Calculations on free-standing α-Al2O3 in the corundum structure (R-3c, (0001) slab, thickness = 8 cation layers) (indexed on a 4.8 × 4.8 × 13.0 Å cell, with 1 × (3 O replaced by 2 N) on each face per 20 Å² cell) with r²SCAN+rVV10 (remark: not checked against measurements; it may have no barrier to the lower form; only metastable) yield an average bond length in cation layer 1 from the surface with the higher vacuum level of 1.820 Å, an average bond length in cation layer 2 from the surface with the higher vacuum level of 1.893 Å, an average bond length in cation layer 3 from the surface with the higher vacuum level of 1.914 Å, an average bond length in cation layer 4 from the surface with the higher vacuum level of 1.899 Å, an average bond length in cation layer 5 from the surface with the higher vacuum level of 1.896 Å and an average bond length in cation layer 6 from the surface with the higher vacuum level of 1.880 Å.

Calculations on a t-Hf0.5Zr0.5O2 (001) slab in vacuum (P42/nmc, 2 cation layers) (indexed on a 3.6 × 3.6 × 5.2 Å cell, Hf and Zr in alternate planes, bare, held to its symmetry) with r²SCAN+rVV10 (remark: not checked against measurements; keeps its phase only while its symmetry is held) yield an average bond distance in metal layer 1 counting inward from the surface (mean of top and bottom) of 2.028 Å.

With r²SCAN+rVV10, we obtain for the 4-cation-layer unsupported (101) slab of anatase TiO2 (space group I41/amd) (2×1 cell, with 2 HCl taken up on each face per 39 Å² cell) (remark: not checked against measurements) an average bond distance in metal layer 1 counting inward from the surface (mean of top and bottom) of 1.985 Å and an average bond distance in metal layer 2 counting inward from the surface (mean of top and bottom) of 1.946 Å.

With r²SCAN+rVV10, we obtain for a free-standing (011) film of 8 cation layers cut from polar orthorhombic (Pca21) HfO2 (polar axis c, with 5 H2O taken up on each face per 37 Å² cell) (remark: not checked against measurements) an average bond length in cation layer 1 from the positive polar surface of 2.118 Å, an average bond length in cation layer 2 from the positive polar surface of 2.129 Å, an average bond length in cation layer 3 from the positive polar surface of 2.119 Å, an average bond length in cation layer 4 from the positive polar surface of 2.119 Å, an average bond length in cation layer 5 from the positive polar surface of 2.116 Å and an average bond length in cation layer 6 from the positive polar surface of 2.121 Å.

Calculations on an antipolar o-ZrO2 (001) film (Pbca, freestanding, 6 cation layers thick) (indexed on a 10.1 × 5.3 × 5.1 Å cell, with 2 H2O taken up on each face per 53 Å² cell) with r²SCAN+rVV10 (remark: not checked against measurements) yield an average bond distance in metal layer 1 counting inward from the surface (mean of top and bottom) of 2.096 Å, an average bond distance in metal layer 2 counting inward from the surface (mean of top and bottom) of 2.151 Å and an average bond distance in metal layer 3 counting inward from the surface (mean of top and bottom) of 2.151 Å.

Calculations on a (110) slab in vacuum with 7 cation layers cleaved from bulk rock-salt MgO (space group Fm-3m) (bare) with r²SCAN+rVV10 (remark: not checked against measurements) yield an average bond distance in metal layer 1 counting inward from the surface (mean of top and bottom) of 2.038 Å, an average bond distance in metal layer 2 counting inward from the surface (mean of top and bottom) of 2.077 Å, an average bond distance in metal layer 3 counting inward from the surface (mean of top and bottom) of 2.096 Å and an average bond distance in metal layer 4 counting inward from the surface (mean of top and bottom) of 2.091 Å.

Calculations on a free-standing wurtzite (P6_3mc) GaN(11-20) slab with 10 cation layers (with 1 H2O taken up on each face per 29 Å² cell) with r²SCAN+rVV10 (remark: not checked against measurements) yield an average bond distance in metal layer 1 counting inward from the surface (mean of top and bottom) of 1.894 Å, an average bond distance in metal layer 2 counting inward from the surface (mean of top and bottom) of 1.947 Å, an average bond distance in metal layer 3 counting inward from the surface (mean of top and bottom) of 1.950 Å, an average bond distance in metal layer 4 counting inward from the surface (mean of top and bottom) of 1.948 Å and an average bond distance in metal layer 5 counting inward from the surface (mean of top and bottom) of 1.948 Å.

With r²SCAN+rVV10, we obtain for a free-standing (101) film of 5 cation layers cut from rutile (P42/mnm) GeO2 (bare) (remark: not checked against measurements) an average bond distance in metal layer 1 counting inward from the surface (mean of top and bottom) of 1.814 Å, an average bond distance in metal layer 2 counting inward from the surface (mean of top and bottom) of 1.884 Å and an average bond distance in metal layer 3 counting inward from the surface (mean of top and bottom) of 1.890 Å.

With r²SCAN+rVV10, we obtain for a freestanding Ga2O3 membrane with (100) faces and 6 cation layers, taken from the β polymorph (C2/m) (indexed on a 12.2 × 3.0 × 5.8 Å cell, 2×1 cell, with 1 × (O replaced by 2 Cl) on each face per 35 Å² cell) (remark: not checked against measurements) an average bond distance in metal layer 1 counting inward from the surface (mean of top and bottom) of 1.938 Å, an average bond distance in metal layer 2 counting inward from the surface (mean of top and bottom) of 1.931 Å and an average bond distance in metal layer 3 counting inward from the surface (mean of top and bottom) of 1.930 Å.

With r²SCAN+rVV10, we obtain for a free-standing wurtzite (P6_3mc) AlN(0001) slab with 2 cation layers (2×2 cell, with 3 × (OH⁻ added on the positive face and H⁺ added on the negative face) per 33 Å² cell, faces named by its polarization as cut) (remark: not checked against measurements; the film left that phase as it relaxed, and what it became depends on the search; the phase may yet survive in DFT) an average bond length in cation layer 1 from the positive polar surface of 1.935 Å and an average bond length in cation layer 2 from the positive polar surface of 1.864 Å.

Calculations on a freestanding (111)-oriented cubic fluorite CeO2 (Fm-3m) film 3 cation layers thick (bare) with r²SCAN+rVV10 (remark: not checked against measurements) yield an average bond distance in metal layer 1 counting inward from the surface (mean of top and bottom) of 2.342 Å and an average bond distance in metal layer 2 counting inward from the surface (mean of top and bottom) of 2.346 Å.